First-principles data

Calculations on PbFCl-type barium fluoroiodide with TDDFT on the F centre (PBE0, in an embedded cluster) yield a band-averaged optical absorption energy of the F centre calculated with TD-DFT of 2.28 eV, a position of the lowest-energy component of the F-center band from time-dependent DFT of 2.26 eV and a F-center band splitting (TDDFT) of 0.07 eV.